First-principles data

| formula | system | method | remark | change in the ferromagnetic slab's spin moment on coating [μB per molecule] |
|---|---|---|---|---|
| unmodified nickel (111) | ordered monolayer of the amine C8H19N (R-NH2 → RNH2*, R = octyl), molecules packed at 5.5 per nm², 2 to a cell | rev-vdW-DF2 | not checked against measurements; uncertain by about 0.2 μB; not every molecule is bonded to the surface | -0.2 |
| unmodified cobalt (0001) | ordered monolayer of the phosphonic acid C10H6F17O3P (R-PO(OH)2 → RPO3H* + ½ H2, R = 1H,1H,2H,2H-perfluorodecyl), molecules packed at 2.72 per nm², 1 to a cell | BEEF-vdW on rev-vdW-DF2 geometries | not checked against measurements; uncertain by about 0.2 μB | 0.1 |